Compound; Symmetry; System; Method; E_form (EF at midgap) [eV]
Na2HgO2; I4/mmm; interstitial O, in the growth that favours it most; r2SCAN with HSE06 band edges; 2.15